{"compound": "bare Ru(0001)", "system": "surface Ru atom (bonded to 9 Ru, and to C and Co of the adsorbate; 0.1 Å above the adsorbate-free surface's top heavy atom; one of 2 alike) beside intact adsorbed CoCp(CO)2, coverage 0.99 per nm²", "method": "PBEsol ΔSCF on r2SCAN+rVV10 geometries", "remark": "its lab check passed, but had no case like this; at best metastable, as a reacted form is lower", "Ru 3d5/2 binding energy (referenced to the Fermi level, calibrated to one measured line) [eV]": 279.73, "EB(Ru 3d5/2) − EB(substrate Ru 3d5/2) [eV]": -0.26}